Computed values

| formula | symmetry | system | lab value | theory | remark | calculated band gap [eV] |
|---|---|---|---|---|---|---|
| CMoV | P3m1, #156 | - | CMoV (hexagonal): band gap = 0 eV (a metal, no gap) | LDA | - | 0.00 |
| AlBi₂FeO₆ | C2/m, #12 | - | - | PBE+U | doubtful: the result may owe much to the strain of another method's geometry | 0.00 |
| TiNiGe | Pnma | at 3 GPa | - | PBEsol | - | 0.00 |
| Tl6SiGeF14 | Cmmm | -1.2% biaxial strain in the (100) plane | - | r2SCAN | - | 3.90 |